r2SCAN gives weberite-type Ag₂O₇Te₂ (biaxial ε_∥ = +0.75%, (001) plane) a ΔE vs. the undeformed cell of 0.905 meV/atom and an average in-plane stress (tensile positive) of 1.682 GPa.
PET-OMat-S (machine-learned potential) predicts that Bi₃O₁₆SbV₄ [P2, no. 3] (biaxial ε_∥ = +1.6%, (100) plane) has a ΔE vs. the undeformed cell of 2.225 meV/atom and an average in-plane stress (tensile positive) of 1.527 GPa.
MACE-MPA-0+D3(BJ) (machine-learned potential) gives C6H6N2O4S [Cc] (+0.75% shear strain between [001] and [010]) (remark: doubtful: it relaxed to a cell whose proportions differ from the given one's by over 8%) a ΔE vs. the undeformed cell of 0.011 meV/atom and a shearing stress (τ) of 0.033 GPa.
PBEsol predicts that monoclinic barium bismuth oxide [C2/m, no. 12] (+1.5% [001] uniaxial strain) has a ΔE vs. the undeformed cell of 1.677 meV/atom and a uniaxial stress (tension positive) of 2.275 GPa.
PET-OMat-S (machine-learned potential) predicts that Mn₃Sn₂ [Pnma, no. 62] ([100], [010] shear strain component = +3.6%) has a ΔE vs. the undeformed cell of 4.150 meV/atom and a shearing stress (τ) of 2.089 GPa.
HSE06 gives L12 Pd3Sn [Pm-3m] (-3% biaxial strain in the (001) plane) a ΔE vs. the undeformed cell of 19.99 meV/atom and an average in-plane stress (tensile positive) of -8.064 GPa.
PET-OMat-S (machine-learned potential) gives Fe₂Mn₃Pt [P3̄m1, no. 164] (biaxial ε_∥ = -3.6%, (0001) plane) a ΔE vs. the undeformed cell of 43.52 meV/atom and an average in-plane stress (tensile positive) of -16.15 GPa.
SevenNet-0 (machine-learned potential) gives Nb5W4Co [P4/mmm] (-1.5% biaxial strain in the (100) plane) (remark: not the ground state) a ΔE vs. the undeformed cell of 4.380 meV/atom and an average in-plane stress (tensile positive) of -2.720 GPa.